YGaI4 (space group C2/m), neutral I vacancy (next to 2 Ga and 1 Y), 36-atom cell by rVV10 => largest spin moment on one atom 0.098 μB
Pt3GeBi5 (space group P31m) by DFT-r2SCAN (remark: doubtful) => density of states within about 0.2 eV of the Fermi level 0.458 states/eV per atom
BaLa$_2$SnO$_6$ (space group P2$_1$/c), vanadium-for-Sn substitution, 1 in 4 by DFT-r2SCAN => theoretical gap between filled and empty levels 1.031 eV
rock-salt InP (space group Fm-3m), Y substituting for In, 1 in 16 by GAM (remark: doubtful) => substitution energy -2.26 eV
IrAsTe (space group Pmn2$_1$), (100) surface plane, 13.8 Å film by sX-LDA (remark: doubtful: it includes the strain energy of another functional's geometry) => surface energy 1.46 J/m2
beta-GaSe (space group P63/mmc), C substituting for Se, 1 in 16 by SevenNet-l3i5+D3(BJ) (machine-learned potential) => substitution energy 4.18 eV
Sc$_2$CF$_2$ (space group R$\bar{3}$m), two-dimensional (2D) nanosheet, 1 layer by SevenNet-l3i5+D3(BJ) (machine-learned potential) => energy of formation -2.39 eV/atom
Ta$_2$MoS$_5$Se, neutral V$_{\mathrm{Ta}}$ in a sheet, 36-atom cell by DFT-r2SCAN (remark: doubtful: the average over energy may be far from the value at the Fermi level itself, and can even change the other way) => density of states within about 0.4 eV of the Fermi level 0.421 states/eV per atom
Ga$_6$PSb$_4$As (space group C2) by DFT (LDA) (remark: doubtful: it includes the strain energy of another functional's geometry) => energy of mixing from Ga6PAs5 and Ga6PSb5 in the C2 structure 7.555 meV/atom
ordered ZrTiGe$_{0.5}$Si$_{0.5}$ (space group P4mm), neutral Ar$_{\mathrm{i}}$, 24-atom cell by DFT-r2SCAN => density of states within about 0.4 eV of the Fermi level 0.662 states/eV per atom
CoCu$_3$Sn$_6$ (space group P2$_1$/c) by DFT-r2SCAN => theoretical band gap 0.00 eV
CaNiPN (space group P4/nmm), (100) surface plane, 5.4 Å film by HSEsol => work function 3.23 eV
Na$_3$LaCl$_6$ (space group R$\bar{3}$) by DFT-PBEsol (remark: without LO-TO splitting) => top optical phonon 254 cm-1
BaV2F6 (space group P-31m), (10-11) surface, 14.3 Å film by SevenNet-l3i5 (machine-learned potential) (remark: not the ground state) => surface energy 0.44 J/m2
TiWN$_2$ (space group P3m1), (11$\bar{2}$0) surface plane, 6.1 Å film by PET-MAD-S 1.6 (machine-learned potential) => surface energy 1.48 J/m2
Co3PtNi2 (space group P3m1), (11-20) surface, 5.1 Å film by DFT-r2SCAN => surface energy 2.16 J/m2
ordered In$_{0.5}$Ga$_{0.5}$S$_{0.75}$Se$_{0.25}$ (space group R3m), neutral V$_{\mathrm{In}}$ (site 2 of 2), 32-atom cell by rVV10 (remark: doubtful) => net spin moment of the cell 0.184 μB, largest spin moment on one atom 0.065 μB
La$_8$Al$_2$Ge (space group C2/m) by HISS => density of states within about 0.4 eV of the Fermi level 0.750 states/eV per atom
PtPd3Al3Ge (space group R3), Cu substituting for Pd, 1 in 12 by DFT-r2SCAN => lattice constant a 6.930 Å, lattice constant c 8.406 Å, mean distance from the doped site to its 13 nearest neighbours 2.778 Å, change in volume per atom -0.340 %
anti-rutile Ti$_2$N, neutral V$_{\mathrm{Ti}}$, 24-atom cell by DFT-r2SCAN => density of states within about 0.4 eV of the Fermi level 0.557 states/eV per atom
Hf6ZrC3N4 (space group C2/m) by vdW-DF2 => density of states within about 0.4 eV of the Fermi level 0.212 states/eV per atom
ZrNb$_3$O$_6$ (space group R$\bar{3}$), vanadium-for-Zr substitution, 1 in 4 by DFT-HSE06 => theoretical widest gap near the Fermi level 1.085 eV, theoretical gap between filled and empty levels 0.667 eV, net spin moment of the cell 1 μB, largest spin moment on one atom 1.643 μB
Ta4W, (100) film, about 7 Å thick ({210} on the underlying cubic axes), with Nb for the outermost Ta by rMS-RPBEl => work function 3.76 eV
CaH$_4$SeO$_6$ (space group C2/c), neutral V$_{\mathrm{H}}$ (site 1 of 2), 24-atom cell by HSE12s => theoretical widest gap near the Fermi level 4.352 eV, theoretical gap between filled and empty levels 4.352 eV, net spin moment of the cell 1 μB, largest spin moment on one atom 0.776 μB
ordered Ga$_{0.5}$Al$_{0.5}$Te$_{0.5}$Se$_{0.5}$ (space group P3m1), neutral V$_{\mathrm{Se}}$ (site 1 of 4), 48-atom cell, from the pure elements by PET-MAD-S 1.6+D3(BJ) (machine-learned potential) => defect formation energy 3.66 eV
Cs2NaFeCl6 double perovskite (space group Fm-3m) by HISS => net moment 0.50 μB/atom
Mo$_5$Ag (space group C2/m), (100) surface plane, 7.7 Å film by HISS => work function 3.87 eV
Sc2Se3 (space group R-3c) by AM05 => hole mass (harmonic mean over directions) 0.310 m_e
ordered Cs$_{0.5}$K$_{0.375}$Rb$_{0.125}$CdSb$_{0.5}$As$_{0.5}$ (space group P1) by MACE-MPA-0 (machine-learned potential) => energy of formation -0.41 eV/atom
MnAl12 (space group Im-3), Ta substituting for Mn, 1 in 4 by DFT-r2SCAN => density of states within about 0.4 eV of the Fermi level 0.312 states/eV per atom
GePTe$_3$ (space group P2$_1$/m) by r2SCAN+rVV10 => volume 26.8 Å³/atom
CoCrS$_2$Br$_2$ (space group P2$_1$/m), two-dimensional (2D) nanosheet, 1 layer by vdW-DF (remark: doubtful: it includes the strain energy of another functional's geometry) => energy of formation -0.73 eV/atom